Simulation summary

monolayer PtSe$_2$ stacked on monolayer In2Se3-oct / r2SCAN+rVV10 with HSE06 band edges / electron barrier from the lower sheet into the upper 1.18 eV
monolayer GaSe stacked on monolayer SbI$_3$ / r2SCAN+rVV10 with HSE06 band edges / electron barrier from the lower sheet into the upper 0.673 eV